L12 InAg3, +2.4% uniaxial strain parallel to [111]; LAK; theoretical band gap: 0.00 eV
Bi2AuCuTe6 in Cm; GGA-PBEsol (remark: doubtful: the gap is so narrow that the bands may be crossed or inverted); theoretical band gap: 0.12 eV
triple perovskite Nb2NiBa3O9, under uniaxial strain of -2.25% in the [11-20] direction, other dimensions fixed; PBEsol+DMFT; theoretical band gap: 2.71 eV
ordered Cd0.5Mg0.5S0.5Te0.5 in I-4m2, at p = 2 GPa; HSE; theoretical band gap: 0.00 eV
PtNi3Ti3Sb4 in Cm, lattice parameters set to Ti3Ni3PtBi4 values; HSE; theoretical band gap: 0.69 eV
Cu3La3Sb4 in I-43d, +1.5% (110) biaxial strain; GGA-PBEsol; theoretical band gap: 0.19 eV
ordered Mg0.2Hg0.8S in P3m1; GGA-PBEsol; theoretical band gap: 0.00 eV
Al7Ti in Fm-3m, +1% (001) biaxial strain; HSE; theoretical band gap: 0.00 eV
Cu2RhTi in I4/mmm, +1.5% uniaxial strain parallel to [100]; BLYP; theoretical band gap: 0.00 eV
InB3PBi3 in Pmm2; HSE; theoretical band gap: 0.00 eV
Bi2Se3 in P31c, +2% biaxial strain in the (10-10) plane, other dimensions held; r²SCAN; theoretical band gap: 1.18 eV [observed: unstrained Bi2Se3 (tetradymite, R-3m): band gap 0.27 eV (298 K)]
Al6Ga2Rh in P-62m; MGGAC; theoretical band gap: 0.00 eV
SnCdSTe in R3m; HSE; theoretical band gap: 0.39 eV
Pt5AgSi in P4/mmm; HISS+SOC; theoretical band gap: 0.00 eV
chalcopyrite-type CuPN2; vdW-DF-cx; theoretical band gap: 1.72 eV
VTaP2O10 in P4mm, at p = 6 GPa; TPSS; theoretical band gap: 1.50 eV
InNF in C2/m; DFT-LDA; theoretical band gap: 1.63 eV
IrFeCaGe2 in I-4m2, -0.75% (100) biaxial strain; HSE; theoretical band gap: 0.00 eV
ordered SnS0.6Te0.4 in Immm; GGA-PBEsol; theoretical band gap: 0.00 eV
C12H16CdN2S8 in C2/m, +1.6% biaxial strain in the (010) plane; DSH; theoretical band gap: 3.69 eV
HgZn5Se3Te3 in P3m1, applied [11-20]–[1-100] shear of +6.75%; HSE; theoretical band gap: 0.98 eV
La4AgS7 in C2/m, +2.4% biaxial strain in the (010) plane; r²SCAN (remark: doubtful: a missing or small moment may come from starting with too little spin, or none); theoretical band gap: 0.00 eV
W3NbSSe7 in P3m1, at p = 4.5 GPa; HSE12s; theoretical band gap: 0.00 eV
In2LaKCl6 in R3; AM05; theoretical band gap: 3.36 eV
BaSrSeTe in R3m; HSE; theoretical band gap: 2.46 eV
Cd3Mg3S4Se2 in P3m1, +3% biaxial strain parallel to (0001), zero out-of-plane strain; HSE; theoretical band gap: 2.27 eV
MnCrW2 in Fm-3m; rev-vdW-DF2; theoretical band gap: 0.00 eV
titanite-type CaGe2O5 in C2/c, +2.4% biaxial strain in the (100) plane; HSE; theoretical band gap: 4.07 eV
InGaSbAs in Pmm2; r2SCAN+D4; theoretical band gap: 0.00 eV
ordered MgSi0.5Ge0.5O3 in P1, -1.5% uniaxial strain parallel to [001]; HSE06@PBE; theoretical band gap: 2.46 eV
ordered InTe0.5Se0.5 in P-6m2; r2SCAN+D3(BJ); theoretical band gap: 0.40 eV
CoW5Ti6 in Immm; r²SCAN; theoretical band gap: 0.00 eV